Computed values

Task: estimate the DFT-HSE06 result for CaMgSnS$_4$ (Pmc2$_1$).
Answer: calculated minimum vertical gap between the valence and conduction bands 2.27 eV

Q: What does DFT-HSE06 give for MgAl$_2$GeO$_6$ (R3)?
A: The calculated minimum vertical gap between the valence and conduction bands is 6.17 eV and the calculated energy gap including spin-orbit interaction is 6.10 eV.

Task: estimate the DFT-HSE06 result for TlTaO4 (P2/c).
Answer: calculated minimum vertical gap between the valence and conduction bands 4.01 eV, density 9.75 g/cm³ and formation energy with respect to competing phases -21 meV per atom

Task: estimate the DFT-HSE06 result for CsLiAl$_4$Sb$_2$Te$_4$ (P1).
Answer: calculated minimum vertical gap between the valence and conduction bands 1.86 eV and calculated energy gap including spin-orbit interaction 1.72 eV